Q: What does HSE06 give for the N–N complex (N_O–N_O) in ferroelectric orthorhombic hafnium oxide (charge +1, spin 1/2, on the O site with 3 Hf at a mean 2.10 Å and the O site with 3 Hf at a mean 2.10 Å, about C1 symmetry, nucleus: O with 4 Hf at 2.10 to 2.31 Å, 2.52 Å from the atom with the most spin) (remark: the electron may be partly the host's own)?
A: The isotropic ¹⁷O hyperfine coupling a is -3.96 MHz, the axial ¹⁷O hyperfine coupling b (A∥ = a + 2b) is -1.55 MHz, the quadrupole coupling eQVzz/h of ¹⁷O is -1.51 MHz, the field-gradient asymmetry η is 0.76, the net spin on the atom (in its Voronoi cell) is 0.007 electrons and the net s spin on the atom (in its PAW sphere) is 0.001 electrons.

Task: estimate the HSE06 result for Sc on Hf's site next to Sc on Hf's site in HfZrO4 in Pc (polar orthorhombic phase, Hf and Zr in alternate (001) planes, charge -1, spin 1/2, about C1 symmetry, nucleus: O with 1 Hf at 2.02 Å, 1 Zr at 2.12 Å and 1 Sc at 2.16 Å, 2.68 Å from the atom with the most spin) (remark: this charge is never the stable one).
Answer: isotropic ¹⁷O hyperfine coupling a -6.27 MHz, axial ¹⁷O hyperfine coupling b (A∥ = a + 2b) -6.75 MHz, net spin on the atom (in its Voronoi cell) 0.037 electrons, net s spin on the atom (in its PAW sphere) 0.001 electrons and net p spin on the atom (in its PAW sphere) 0.034 electrons

Task: estimate the r2SCAN on HSE06 geometries result for the Ca–Zr complex (Ca_Al–Zr_Al) in alpha-alumina (charge +2, spin 1, about C1 symmetry, nucleus: O with 3 Al at 1.86 to 1.93 Å, 1 Ca at 2.14 Å and 1 O at 2.14 Å, 2.14 Å from the atom with the most spin) (remark: in a test radical the isotropic part was over 25% off the all-electron value).
Answer: isotropic ¹⁷O hyperfine coupling a -40.0 MHz and axial ¹⁷O hyperfine coupling b (A∥ = a + 2b) -32.4 MHz

Task: estimate the HSE06 result for the Ca–vacancy complex (Ca_Ga–V_O) in β-gallium oxide (charge +2, spin 1/2, on the Ga site with 4 O at a mean 1.84 Å and the O site with 3 Ga at a mean 1.91 Å, about C1 symmetry, nucleus: O with 3 Ga at 1.86 to 1.90 Å, 2.89 Å from the atom with the most spin).
Answer: isotropic ¹⁷O hyperfine coupling a -3.52 MHz, axial ¹⁷O hyperfine coupling b (A∥ = a + 2b) -5.13 MHz, quadrupole coupling eQVzz/h of ¹⁷O 5.88 MHz, field-gradient asymmetry η 0.35, net spin on the atom (in its Voronoi cell) 0.026 electrons and net s spin on the atom (in its PAW sphere) 0.001 electrons

Q: What does PBEsol on HSE06 geometries give for the P–Ti complex (P_Si–Ti_Hf) in hafnium silicate (HfSiO4) in I41/amd (charge -2, spin 1/2, about C1 symmetry, nucleus: O with 1 Si at 1.62 Å, 1 Ti at 2.05 Å and 1 Hf at 2.21 Å, 2.05 Å from the atom with the most spin)?
A: The isotropic ¹⁷O hyperfine coupling a is 7.10 MHz, the axial ¹⁷O hyperfine coupling b (A∥ = a + 2b) is -1.35 MHz and the net spin on the atom (in its Voronoi cell) is 0.017 electrons.

Q: What does r2SCAN on HSE06 geometries give for the Li–N complex (Li_Zn–N_O) in wurtzite zinc oxide in P63mc (charge -1, spin 1/2, about C3v symmetry, nucleus: O with 1 Li at 1.92 Å and 3 Zn at 1.93 to 1.94 Å, 3.35 Å from the atom with the most spin, mean of 3 alike) (remark: in a test radical the isotropic part was over 25% off the all-electron value)?
A: The isotropic ¹⁷O hyperfine coupling a is -1.68 MHz and the axial ¹⁷O hyperfine coupling b (A∥ = a + 2b) is -1.42 MHz.

Task: estimate the r2SCAN on HSE06 geometries result for the Ge–Ta complex (Ge_Zr–Ta_Zr) in m-zirconia (charge 0, spin 1/2, about C1 symmetry, nucleus: O with 1 Ta at 2.07 Å and 2 Zr at 2.12 to 2.20 Å, 2.61 Å from the atom with the most spin) (remark: this charge is never the stable one; in a test radical the isotropic part was over 25% off the all-electron value).
Answer: isotropic ¹⁷O hyperfine coupling a -52.5 MHz and axial ¹⁷O hyperfine coupling b (A∥ = a + 2b) -7.80 MHz

Task: estimate the DD-PBE0 on HSE06 geometries result for the B–Na complex (B_Si–Na_i) in quartz (silica) in P3221 (charge +1, spin 1/2, about C1 symmetry, nucleus: O with 1 Si at 1.67 Å and 1 Na at 2.26 Å, with the most spin) (remark: not fully relaxed).
Answer: isotropic ¹⁷O hyperfine coupling a -54.1 MHz, axial ¹⁷O hyperfine coupling b (A∥ = a + 2b) -137 MHz, quadrupole coupling eQVzz/h of ¹⁷O -15.9 MHz and net spin on the atom (in its Voronoi cell) 0.941 electrons

Task: estimate the r2SCAN on HSE06 geometries result for Co at the Ge position (Co_Ge) in rutile germanium dioxide (charge -2, spin 3/2, about D2h symmetry, nucleus: O with 2 Ge at 1.81 Å and 1 Co at 2.01 Å, 2.01 Å from the atom with the most spin, mean of 4 alike) (remark: in a test radical the isotropic part was over 25% off the all-electron value).
Answer: isotropic ¹⁷O hyperfine coupling a -19.3 MHz and axial ¹⁷O hyperfine coupling b (A∥ = a + 2b) -2.91 MHz

Q: What does HSE06 give for Zn at the Y position (Zn_Y) in C-type yttrium oxide (charge +1, spin 1, on the Y site with 6 O at a mean 2.28 Å, about C2 symmetry, nucleus: O with 4 Y at 2.24 to 2.38 Å, 2.8 Å from the atom with the most spin, mean of 2 alike) (remark: a lower, rearranged state exists)?
A: The isotropic ¹⁷O hyperfine coupling a is -6.65 MHz, the axial ¹⁷O hyperfine coupling b (A∥ = a + 2b) is -6.12 MHz, the net spin on the atom (in its Voronoi cell) is 0.070 electrons, the net s spin on the atom (in its PAW sphere) is 0.002 electrons and the net p spin on the atom (in its PAW sphere) is 0.065 electrons.